First-principles data

According to r2SCAN+rVV10, OsTc2O8 (P-3m1) has an osmium electric field gradient (V_zz) of -3.52 ×10²¹ V/m², an electric field gradient asymmetry η at the osmium nucleus of 0.00, an Os quadrupolar coupling constant C_Q (absolute value) of 73.2 MHz and a highest zero-field quadrupole resonance frequency of the Os nuclei of 36.6 MHz.
According to r²SCAN, tetragonal Mg2IrAu (P4/mmm, #123) has an Ir quadrupolar coupling constant C_Q (absolute value) of 206 MHz, a highest zero-field quadrupole resonance frequency of the Ir nuclei of 103 MHz, a gold electric field gradient (V_zz) of 25.8 ×10²¹ V/m², an electric field gradient asymmetry η at the gold nucleus of 0.00, an Au quadrupolar coupling constant C_Q (absolute value) of 342 MHz and a highest zero-field quadrupole resonance frequency of the Au nuclei of 171 MHz.
According to r²SCAN, monoclinic Sr2Al (C2/m, #12) has an average net Bader charge per Sr atom of 0.93 e and an average net Bader charge per Al atom of -1.86 e.
According to r²SCAN, orthorhombic CaAuIn4 (Cmcm, #63) has an Au quadrupolar coupling constant C_Q (absolute value) of 46.5 MHz and a highest zero-field quadrupole resonance frequency of the Au nuclei of 23.4 MHz.
At the r2SCAN+rVV10 with HSE06 band edges level, monolayer Bi2Se3 on Ti(0001) (remark: the sheet didn't stay whole; this method failed a lab check: a barrier's change between two contacts, against spectra) shows an electron injection barrier of -0.725 eV.
According to r2SCAN+rVV10 shifted to the HSE06 gap, triclinic C12H11Br2NO2 (P-1, #2) has an Abbe number V_d of 7.4.
According to r²SCAN, orthorhombic Cr5Rh6Sn (Immm, #71) has an E above hull of 29 meV atom⁻¹.
According to r²SCAN, monoclinic Mn2TiSe4 (Cm, #8) has an rms displacement of Se along the a axis at 298 K of 0.096 Å, a b-axis RMS displacement of Se at 298 K of 0.091 Å and a u_rms,∥c(Se, 298 K) of 0.092 Å.
According to r²SCAN, the 197Au Mössbauer spectrum of cubic CaAu3Ga (Pa-3, #205) has an Au Mössbauer ΔE_Q of -2.13 mm/s, a gold electric field gradient (V_zz) of -19.4 ×10²¹ V/m² and an electric field gradient asymmetry η at the gold nucleus of 0.47.
At the r²SCAN level, orthorhombic Mn2ZnGa (Pmmn, #59) shows a magnetic moment per atom of 0.00 μB/atom.
At the r2SCAN+SOC level, tetragonal HfCo7 (P4/mmm, #123) shows an anisotropy constant K of 0.19 MJ/m³, an E_MAE of 0.016 meV per magnetic atom, a magnetic anisotropy field H_K of 0.38 T, a magnetic hardness parameter √(K/(μ₀M_s²)) of 0.39 and an upper limit of the energy product of 273 kJ/m³. In the lab, HfCo7 (orthorhombic) shows a magnetic anisotropy constant of 1.6 MJ/m³.
According to r2SCAN+U shifted to the HSE06 gap, BaFe(BO3)2 (P-1) has a refractive index at a wavelength of 589 nm of 1.76.
At the r2SCAN with HSE06 band edges level, a F-for-O substitution (FO) in strontianite (strontium carbonate) (4c site (0.1, 0.25, 0.59)) (remark: further charges may be stable) shows a ZPL for capture of a valence-band hole (initial charge state -1) of 3.47 eV.
At the r²SCAN level, the 197Au Mössbauer spectrum of Ca3Au2In (P4/mmm) shows an Au Mössbauer ΔE_Q of -0.02 mm/s.
According to r2SCAN+SOC, orthorhombic trilithium heptaphosphide (P2_12_12_1, #19) has a 900 K intrinsic carrier concentration of 9.2e+14 per cm³.
At the r2SCAN+rVV10 with HSE06 band edges level, MgGeP2(001) [I-42d] on an AlInP2(001) [P-4m2] [zincblende (100)] substrate, coincidence cell 2 (remark: not checked against measurements) shows a hole barrier from the film into the substrate of 0.00 eV and an electron barrier from the substrate into the film of -0.10 eV.
At the HSE level, a Se-site vacancy (VSe) in rhombohedral silver bismuth selenide (R-3m, #166) (remark: further charges may be stable) shows an E(0/2+) - E_VBM of 0.38 eV and an E_CBM - E(0/2+) of 0.34 eV.
According to r²SCAN, orthorhombic Sc3PtC4 (Immm, #71) has a platinum electric field gradient (V_zz) of 2.77 ×10²¹ V/m², an electric field gradient asymmetry η at the platinum nucleus of 0.58 and an electric field gradient asymmetry η at the carbon nucleus of 0.13.
According to r2SCAN+SOC, hexagonal zinc oxide (P6_3mc, #186) (remark: The undoped crystal's own electrons and holes change the coefficient by 10 μV/K or more up to 10¹⁸ per cm³ at 900 K, and the second set's often at heavier doping and lower temperature too. Those values hang on the gap, and on giving electrons and holes the same relaxation time. r2SCAN usually makes a gap too narrow. HSE06 gives these bands a gap of 2.45 eV) has an undoped electrical conductivity over relaxation time at 600 K of 8.8e-05 ×10¹⁸ per Ω m s.
According to r²SCAN, orthorhombic Na2Li2B2O5 (Cmcm, #63) (300 K) has a percentage share of four-phonon interactions in the scattering of heat-conducting phonons of 22 and a wave-like tunneling share of κ_L in percent of 20.
According to r²SCAN, the 193Ir Mössbauer spectrum of orthorhombic La2IrPtIn4 (Amm2, #38) has an Ir Mössbauer ΔE_Q of 3.42 mm/s, an iridium electric field gradient (V_zz) of 20.8 ×10²¹ V/m² and an electric field gradient asymmetry η at the iridium nucleus of 0.64.
At the r²SCAN level, the 197Au Mössbauer spectrum of monoclinic Pd4AuBi (C2/m, #12) shows an Au Mössbauer ΔE_Q of 1.63 mm/s, a gold electric field gradient (V_zz) of 15.4 ×10²¹ V/m² and an electric field gradient asymmetry η at the gold nucleus of 0.12.
At the r²SCAN level, Y3Co5B2 (P4/mbm) shows an energy difference E_non-AM − E_AM between the most stable non-altermagnetic and altermagnetic orders of 0.5 meV per magnetic atom.
According to HSE06+SOC, CuAl3As2Se2 (P-4m2) has an intrinsic Seebeck coefficient at 900 K with DOS scattering of -853 μV K⁻¹.
According to r²SCAN, tetragonal Ru3GaGe2 (P4/mmm, #123) has a lowest bulk plasmon energy of 20.78 eV and a width of the energy range where the principal components of Re ε differ in sign of 0.00 eV.
According to DD-RSH-CAM, a Ti-for-Ta substitution (TiTa) in cubic BaTaF7 (Pa-3, #205) has an E_CBM - E(2-/-) of 2.67 eV.
At the r²SCAN level, tetragonal Rb2CuAuH6 (I4/mmm, #139) shows a gold electric field gradient (V_zz) of 86.1 ×10²¹ V/m², an electric field gradient asymmetry η at the gold nucleus of 0.00, an Au quadrupolar coupling constant C_Q (absolute value) of 1139 MHz and a highest zero-field quadrupole resonance frequency of the Au nuclei of 570 MHz.
According to r2SCAN+SOC, orthorhombic NbVCo (Imma, #74) has a Co orbital moment for magnetization along the c axis of 0.048 μ_B.
According to r2SCAN+rVV10, monoclinic Na2CdIrCl8 (P2/m, #10) has an iridium electric field gradient (V_zz) of -31.6 ×10²¹ V/m², an electric field gradient asymmetry η at the iridium nucleus of 0.29, an Ir quadrupolar coupling constant C_Q (absolute value) of 624 MHz and a highest zero-field quadrupole resonance frequency of the Ir nuclei of 317 MHz.
According to r2SCAN with HSE06 band edges, N on O's site in LaAgOTe (P4/nmm) (in the growth that favours it most) has a defect formation energy at the valence band maximum (q = 0) of 2.07 eV and a defect formation energy at the valence band maximum (q = -1) of 2.10 eV.
According to r²SCAN, hexagonal YAuGe (P-62m, #189) has a gold electric field gradient (V_zz) of -9.57 ×10²¹ V/m², an electric field gradient asymmetry η at the gold nucleus of 0.56, an Au quadrupolar coupling constant C_Q (absolute value) of 127 MHz and a highest zero-field quadrupole resonance frequency of the Au nuclei of 66.5 MHz.
At the r2SCAN with HSE06 band edges level, a S-site vacancy (VS) in monoclinic Y3ONS2 (C2/m, #12) (4i site, fractional coordinates 0.22, 0, 0.15, growth regime where this defect forms most readily) (remark: further charges may be stable) shows a defect formation energy at the valence band maximum (q = +1) of -0.67 eV.